First-principles data

## Ga<sub>8</sub>Ti<sub>7</sub>OsO<sub>28</sub> (P1, triclinic)
r2SCAN results
remark: the magnetic order is undecided
net spin moment: 0.05 μ_B/atom